Calculated properties

crystal  space group  system  method  remark  result
beta-Ga$_2$O$_3$  C2/m  Ta at the Ga position, Ga site surrounded by 6 O atoms averaging 2.00 Å away, m$_{tot}$(q = +2) = 0 μB, m$_{tot}$(q = +1) = 1 μB  HISS  -  mass-weighted structural difference ΔQ = (Σ m$_i$ ΔR_i²)^½ between charge states +2 and +1 1.84 amu^½ Å; largest shift in atomic position between the relaxed +2 and +1 charge states 0.14 Å
zircon-type ZrSiO$_4$  -  F at the O position adjacent to the H interstitial, charge +1, spin 1/2, about C1 symmetry, nucleus: F with 1 Si at 1.66 Å and 2 Zr at 2.35 to 2.54 Å, part of the defect, 2.35 Å from the atom with the most spin  DD-PBE0 on HSE06 geometries  this charge is never the stable one  Fermi contact hyperfine constant for ¹⁹F -4.31 MHz; anisotropic ¹⁹F hyperfine constant b (A∥ = a + 2b) 12.4 MHz; integrated spin magnetization in the atom's Voronoi volume 0.035 electrons
m-ZrO$_2$  -  Y at the Zr position adjacent to Y at the Zr position, charge -1, spin 1/2, about C1 symmetry, nucleus: Y with 7 O at 2.18 to 2.32 Å, part of the defect, 2.27 Å from the atom with the most spin  hybrid DFT (HSE06)  this charge is never the stable one; the isotropic part lacks core polarization  isotropic hyperfine constant a of yttrium-89 4.80 MHz; ⁸⁹Y uniaxial hyperfine constant (A∥ − a$_{iso}$)/2 -0.22 MHz
bare Pt(111)  -  reaction SiHMe3 → SiMe3* + H* (dissociative adsorption), 1.07 nm² cell  r2SCAN+rVV10  its electronic state is in doubt  ZPE(product) − ZPE(separated reactants) -0.06 eV
α-cristobalite SiO2(101) with 4.9 single silanols per nm²  -  band of the Si-O stretch of OH bonded to Si (mixed with the motion of the slab's own bonds; one mode per cell) at the reacting site before the step O-HfCl3* + H2Se → O-HfCl2(SeH)* + HCl (earlier: HfCl4 binds at O-H and loses Cl as HCl), 1.6 nm² cell  r2SCAN+rVV10  -  average bond length for the stretching mode 1.619 Å; axial component of the bond's Cartesian interatomic force constant 27.7 eV/Å²; fraction of the band's vibrational character from the assigned motion 64 %
reaction Cu(CF3C(O)CC(CF3)O)(cod)* → Cu(cod)* + CF3C(O)CC(CF3)O* on Al/Cu-terminated η2-CuAl(001) (axes b < c < a)  -  cod: 1,5-cyclooctadiene  optB88-vdW//rev-vdW-DF2  this method puts whole depositions too far uphill  energy change of the surface reaction, each species adsorbed on its own -0.76 eV
pristine ($\bar{1}$11) facet of m-HfO$_2$  -  C atom (bonded to 3 H and N; one of 5 alike) of intact adsorbed ZrCp(NMe2)3, adsorbate coverage of 0.76 per nm²  PBEsol ΔSCF on r2SCAN+rVV10 geometries  not checked against measurements  shift in C 1s binding energy from that of C bonded to 3 H and N in tris(dimethylamido)cyclopentadienylzirconium vapour -0.43 eV
gaseous Si2Cl6  -  name: hexachlorodisilane (HCDS)  binary-encounter-Bethe (BEB) theory on G0W0 levels//ωB97X-D3(BJ)  not checked against measurements  Maxwellian EII rate coefficient at kT_e = 2 eV 3.6e-16 m³/s; Maxwellian EII rate coefficient at kT_e = 3 eV 3.9e-15 m³/s; Maxwellian EII rate coefficient at kT_e = 5 eV 3e-14 m³/s; Maxwellian EII rate coefficient at kT_e = 10 eV 1.7e-13 m³/s
Si  Fd-3m  N on Si's site at the perfect 60° dislocation, Burgers vector 1/2⟨110⟩, line along ⟨110⟩, glide plane (111), core structure: glide set, with a 5/7 ring and its core atoms paired along the line, one defect per 15.4 Å of line  DFT (r2SCAN)  -  shortest interatomic distance to N at the core in charge state 0 1.77 Å; Löwdin Q(N), core site, charge state 0 -0.90 e; local magnetic moment of N at the dislocation core, charge state 0 (Hirshfeld partitioning) 0.04 Bohr magnetons; separation between the most favourable binding site and the centre of the dislocation core in charge state 0 3.8 Å; excess Voronoi volume, in the undecorated dislocation core, of the lowest-energy site for defect charge 0 -8.1 %
Ni$_2$Al$_3$  P$\bar{3}$m1  Ga diffusion via vacancies, on the Al sublattice, in a pair with one Al vacancy  PBEsol on r2SCAN geometries  not checked against measurements; an upper bound; activation energies built on it missed their lab check  in-plane migration barrier, (001) plane 0.63 eV; upper limit on the migration energy for diffusion in all three dimensions 1.00 eV; highest saddle-point energy for solute jumps, relative to the most stable solute–vacancy pair 0.47 eV
rhombohedral Sb$_2$Te$_3$  R$\bar{3}$m  Ag interstitial, optimal growth conditions for doping, Ag at -0.01 eV on a chemical-potential scale where the pure element is 0  r2SCAN+rVV10 with HSE06 band edges + a hydrogenic model with r2SCAN's band mass  an unsure finite-size correction; a lower state may be missing; not checked against measurements  ΔE$_f$(q = 0) with the Fermi energy at the VBM 0.82 eV
MoSi2  I4/mmm  0.2 at.% excess Mo  PBEsol + dilute-defect thermodynamics  the same calculation in r2SCAN missed its lab check on diffusion in compounds; a lower path may exist; may not be converged with the cell's size  total effective activation energy (vacancy formation plus migration) for diffusion perpendicular to the c axis by Mo vacancies at 300 °C 10.69 eV; Q$_{eff}$ ⊥ c (300 °C, Si antisite-vacancy pair, formation + migration) 16.97 eV; Q$_{eff}$ for basal-plane diffusion via divacancies at 300 °C, E$_f$ + E$_m$ 9.29 eV; in-plane (basal) effective diffusion activation energy for interstitial Mo at 300 °C, sum of formation and migration energies 7.05 eV
bare Cu(110)  -  ordered monolayer of the thiol C18H38S (R-SH → RS* + ½ H2, R = octadecyl), 4.46 molecules per nm², 2 per cell  optB88-vdW on rev-vdW-DF2 geometries  not checked against measurements; without the metal adatoms that real thiolates bind; a thicker slab binds a little more weakly  reaction energy per molecule relative to the uncoated surface and gas-phase molecules (negative = favorable) -3.57 eV
wurtzite ZnO  P63mc  Sn on Zn's site, net spin 0 μB at charge +2 and 1 μB at charge +1  HISS  such values missed their lab check  Franck–Condon relaxation energy in charge state +2 after a vertical transition from charge state +1 0.74 eV; HR factor, q = +2, starting at the q = +1 geometry 13; effective mode energy in charge state +2, one-dimensional +2/+1 configuration coordinate 55 meV; effective mode energy in charge state +1, one-dimensional +2/+1 configuration coordinate 36 meV; free-to-bound emission linewidth at 0 K (hole capture in charge state +1) 0.54 eV
rutile MgF$_2$  -  Ru interstitial  hybrid DFT (HSE06)  -  closest ruthenium–fluorine distance, charge state -2 2.29 Å
H-covered 3C-SiC(001)-2×1  -  reaction SiH2(g) + H* → SiH3* (insertion in a surface bond) at a surface Si atom, 1.52 nm² cell  r2SCAN+rVV10  a structure isn't fully relaxed  ZPE correction to the adsorption energy of the unreacted adsorbed state 0.11 eV; ZPE(product) − ZPE(separated reactants) 0.14 eV
amorphous In-Ga-Zn oxide (In:Ga:Zn = 2:2:1)  -  O atom (neighbours Ga at 1.91 Å (which has 4 O), Zn at 2.02 Å (4 O), Zn at 2.05 Å (4 O), In at 2.15 Å (5 O)), defect-free, quenched sample 8, 1 eV broadening, energy scale calibrated to ZnO's measured peak  r2SCAN with a full core hole  not checked against measurements; a learned potential made the glass  cross section at the 1st of 4 maxima in the O K-edge NEXAFS spectrum 1.17 Mb; absolute height of the 2nd of 4 peaks in the oxygen K-edge absorption spectrum 0.79 Mb; maximum cross-section of the 3rd of 4 peaks in the O K-edge absorption spectrum 0.61 Mb; cross section at the 4th of 4 maxima in the O K-edge XANES 0.40 Mb
PSG with a 1:8 P:Si atomic ratio (modeled as Si$_{32}$P$_4$O$_{74}$)  -  reaction Si-O + CH3OH → Si-OCH3 + H-O of one molecule with one Si-O bond, for a single site chosen for its low-energy transition state, bond length 1.63 Å, the Si under attack bound to 4 O and the departing O to 1 P and 1 Si at 155° to that bond  rev-vdW-DF2 on r2SCAN+rVV10 geometries  barely checked against measurements; the glass is a bond-switching model; probably about 0.2 eV too low, to judge by coupled cluster on molecules  E$_{TS}$ (vs. free gas + empty glass) 0.26 eV; activation energy relative to the molecule's lowest-energy state next to the bond 0.64 eV
Ga(CH$_3$)$_2$(OH)···H$_2$O precursor complex on the gas-phase protolysis pathway to Ga(CH$_3$)(OH)$_2$ + CH$_4$  -  spin-zero state  PW6B95-D3(BJ)//ωB97X-D3(BJ)  not checked against measurements  relative enthalpy at 298 K (vs. separated reactants) -47.5 kJ mol⁻¹
(Na, F) co-substituted perovskite SrZrO$_3$ (1 Na on Sr sites and 1 F on O sites per 8 formula units)  -  most favorable arrangement found, cell and ions relaxed, space group Pm, pseudo-cubic axes with a ≤ b ≤ c, monodomain fixed-strain response at 0 K  DFT (LDA)  the same calculation in r2SCAN+rVV10 missed its lab check; the cell is polar, so this may be a frozen ferroelectric's response  average static dielectric constant 31.2; total (electronic + ionic) dielectric constant along a 32.8; b-axis static dielectric constant 29.9; c-axis static κ 30.9
zircon-type HfSiO$_4$  -  B at the Si position adjacent to P at the Si position, lowest-energy configuration for each charge state  DD-r2SCAN  the pair may not be bound; not checked against measurements  lowest eigenvalue of the elastic dipole tensor in charge state -2, with the Fermi level at the VBM (positive for lattice expansion) -3.1 eV; middle eigenvalue of the elastic dipole tensor, charge state -2, E$_F$ at the valence band maximum (positive for lattice expansion) -2.0 eV; elastic dipole tensor, max. principal value (q = -2, E$_F$ at VBM, > 0 for expansion) 1.7 eV
pristine Rh(111)  -  Ga atom (bonded to 3 Cl, and to Rh of the surface) of intact adsorbed GaCl3, adsorbate coverage of 1.01 per nm²  r2SCAN ΔSCF on r2SCAN+rVV10 geometries  its lab check passed, but had no case like this; its calibration, in a metal, may not carry over; at best metastable, as a reacted form is lower  Ga 2p3/2 BE (vs. E$_F$, one-point calibration to experiment) 1116.77 eV
gas-phase dissociative ionization e⁻ + Zr(OMe)4(PH3) → Zr(OMe)3(PH3) + OCH3⁺ (rearranged) + 2 e⁻  -  -  ωB97M-V//ωB97X-D3(BJ)  not checked against measurements  0 K thermochemical threshold energy 11.94 eV
Hf at the Σ9 (221)[1-10] symmetric tilt grain boundary in bcc Mo  -  one solute atom per 0.89 nm²  RPBE  only its sign in r2SCAN was checked against measurements  Rice-Wang change in work of separation per solute atom, solute at its most stable site on either fracture surface (negative if embrittling) 0.44 eV
NiAl$_3$  Pnma  cementite-type structure, axes c < a < b, in tension along [010], other stresses relaxed  RPBE  past the first instability in r2SCAN  true stress at 15% tensile strain 11.2 GPa
As vacancy near the interface of Al$_{0.25}$Ga$_{0.75}$As strained in-plane to the GaAs(001) lattice  -  5.0 Å from interface 1 on the Al$_{0.25}$Ga$_{0.75}$As side, at a site with 1 Al and 3 Ga nearest neighbours  hybrid DFT (HSE06)  one site in one model; one charge is only metastable; this method missed its lab check  mass-weighted atomic displacement on charge capture or emission, ΔQ (+3/+1) 13.0 amu^½ Å
C  Fd$\bar{3}$m  substitutional S dopant adjacent to the H interstitial, charge 0, spin 1/2, about Cs symmetry, nucleus: C with 4 C at 1.53 to 1.56 Å, 3.06 Å from the atom with the most spin, mean of 2 alike  DD-PBE0 on HSE06 geometries  -  ¹³C isotropic hyperfine parameter a$_{iso}$ 37.9 MHz; ¹³C anisotropic hyperfine parameter b (A∥ = a + 2b) 0.76 MHz; integrated spin magnetization in the atom's Voronoi volume 0.009 electrons
gaseous CHBr3  -  name: tribromomethane  binary-encounter-Bethe (BEB) theory on G0W0 levels//ωB97X-D3(BJ)  not checked against measurements  σ$_{ion}$ (total, electron impact, 12 eV) 0.739 Å²; σ$_{ion}$ (total, electron impact, 15 eV) 3.11 Å²; σ$_{ion}$ (total, electron impact, 20 eV) 6.87 Å²; σ$_{ion}$ (total, electron impact, 30 eV) 11.5 Å²; σ$_{ion}$ (total, electron impact, 50 eV) 14.7 Å²; σ$_{ion}$ (total, electron impact, 70 eV) 14.9 Å²
an N vacancy with added F near the interface of HfO2 on GaN(0001)  -  1.5 Å into the GaN from interface 1, the Ga face, (0001), of GaN against HfO2  HISS  one site in one model; a metastable level in HSE06; includes a wider rearrangement of the stack; its depth differs with its charge; the same calculation in HSE06 missed its lab check  defect transition level (+1/0) above E$_V$ of GaN 2.68 eV
Hf$_{0.5}$Zr$_{0.5}$O$_2$ in the tetragonal P42/nmc structure with S substituted on 6.25% of the anion sites  -  unstressed, disorder represented by a single Hf$_{16}$Zr$_{16}$O$_{60}$S$_4$ quasirandom cell  DFT (LDA)  the same calculation in r2SCAN+rVV10 missed its lab check; the tetragonal cell is distorted, and is tetragonal only on average  ΔE vs. Pca2_1 49.6 meV per formula unit
HfZrO$_4$  Pc  Mg at the Hf position adjacent to Ta at the Hf position, polar orthorhombic phase, Hf and Zr in alternate (001) planes, charge -2, spin 1/2, about C1 symmetry, nucleus: Ta with 7 O at 2.01 to 2.31 Å, part of the defect and with the most spin  PBEsol on HSE06 geometries  transition-metal guests' couplings missed their lab check; much of the isotropic part may be the PAW potential's error; the PAW potential made test molecules' isotropic parts too large; the orbital term is left out, and may be large; the isotropic part lacks core polarization  A$_{iso}$(¹⁸¹Ta) -240 MHz
C$_2$H$_5$ on Ir(100)  -  -  rev-vdW-DF2  -  smallest bond length between C of the adsorbate and Ir of the surface 2.12 Å; longest C-H bond length in the adsorbate 1.11 Å; intra-adsorbate C–C bond length 1.52 Å